Formula  Symmetry  System  Theory  Remark  Substitution energy E_sub [eV]
Al1 C2 Nb4 Si1  P6̄m2, no. 187  In_Si, 1 in 4  PET-OMAD-S (machine-learned potential)  -  1.07
Hf3ZrS7Te  P3m1  Y substituting for Zr, 1 in 4  r2SCAN+D3(BJ)  -  -0.32
Cu1 F2 O3 W1  P2₁/m, no. 11  Ag_Cu, 1 in 4  r2SCAN  doubtful  1.51
Ti-Ta-Ru-Co compound TiTaRuCo  Pmmm, no. 47  Pd_Co, 1 in 8  SevenNet-0 (machine-learned potential)  -  -0.36
Ba-Sr-Ir compound Ba₈Sr₆Ir  R3̄, no. 148  La_Ba (12-fold site), 1 in 16  PBEsol  -  0.92
Ge2 S1 Se1  P3m1, no. 156  Sb_Se, 1 in 9  rVV10  -  1.19
YFe₄As₂ (yttrium iron arsenide)  P4₂/mnm, no. 136  Ge_As, 1 in 8  PBEsol  -  0.37
Au-Cu-Al compound AuCuAl  Ama2, no. 40  In_Au, 1 in 12  r2SCAN  doubtful  1.01
As3 Ga2 In2 Sb1  Fmm2, no. 42  Si_Sb, 1 in 4  SOGGA  -  0.84
LiSbF₆ (lithium hexafluoroantimonate(V))  R3̄, no. 148  Hg_Li, 1 in 4  WC  doubtful  4.96
HgO  P3221  Se substituting for Hg, 1 in 12  HSE06  doubtful: it includes the strain energy of another functional's geometry  0.61
Ca-In-Ga compound Ca₂In₅Ga  I4/mmm, no. 139  Pb_In (next to 4 Ca, 2 Ga and 6 In), 1 in 20  r2SCAN+rVV10+SOC  doubtful: it includes the strain energy of another functional's geometry  0.09
Pd-Ni compound Pd₂Ni  C2/m, no. 12  Au_Pd (12-fold site), 1 in 24  PBEsol  -  -0.02
Cl1 H1 Y1 Zr1  R3m, no. 160  Sc_Y, 1 in 7  r2SCAN  -  -0.11
SrMg2Pd  Cmcm  Ba substituting for Sr, 1 in 8  rev-vdW-DF2  doubtful: it includes the strain energy of another functional's geometry  0.16
Ca-Rh-Zn compound Ca₃RhZn₃  P1̄, no. 2  Al_Zn (3-fold site), 1 in 12  rev-vdW-DF2  doubtful: it includes the strain energy of another functional's geometry  -0.52
paratellurite (tellurium dioxide)  -  Ir_Te, 1 in 8  HSE06  -  2.68
As6 Ga1 In7 Sb2  Pm, no. 6  Sn_In (site 6 of 7), 1 in 14  r2SCAN  doubtful  1.02
Cd2In3AlO8  R-3m  Ge substituting for In, 1 in 6  r2SCAN+rVV10  -  0.82
Al1 As1 Cd1 Se1  R3m, no. 160  Sn_Al, 1 in 7  r2SCAN  -  1.97
Nb2WS4Se2  -  Sb substituting for Se in a sheet, 1 in 8  vdW-DF3-opt2  doubtful: it includes the strain energy of another functional's geometry  1.63
Cd3 Hg1 S3 Se1  Cm, no. 8  In_Hg, 1 in 4  r2SCAN  -  -0.36
Se3 Te1 W2  Pmm2, no. 25  Cl_Te, 1 in 4  LDA  doubtful: it includes the strain energy of another functional's geometry  -0.48
In₇Te₁₀ (indium telluride)  R32, no. 155  Pb_Te (site 4 of 5), 1 in 20  PBEsol  -  1.14
Ti-Rh-Cu compound TiRhCu₄  F4̄3m, no. 216  Hf_Ti, 1 in 4  optB88-vdW  doubtful: it includes the strain energy of another functional's geometry  -0.72
TiS₃ (titanium trisulfide)  P2₁/m, no. 11  Pt_S (site 1 of 3), 1 in 24  optB86b-vdW  doubtful: it includes the strain energy of another functional's geometry  1.27
NbO (niobium monoxide)  Pm3̄m, no. 221  S_O, 1 in 12  LDA  doubtful: it includes the strain energy of another functional's geometry  4.56
CsPbCl2Br  Cmmm  Au substituting for Pb, 1 in 6  BEEF-vdW  doubtful  3.29
Ti-Ru-Ir-Sn compound TiRuIrSn  I4̄m2, no. 119  Al_Sn, 1 in 8  r2SCAN+SOC  doubtful: it includes the strain energy of another functional's geometry  -1.48
Ca₂Pd₄SnGe₃ (calcium palladium tin germanide)  C222, no. 21  Ga_Ge (4-fold site), 1 in 9  PBEsol  -  -0.27
wolframite-type ScTaO4  P2/c  Ge substituting for Sc, 1 in 4  r2SCAN+D3(BJ)  -  7.61
Sr-Au-Cu-Ga compound Sr₂Au₃CuGa₄  C222, no. 21  Sn_Ga (site 1 of 3), 1 in 12  r2SCAN  -  0.16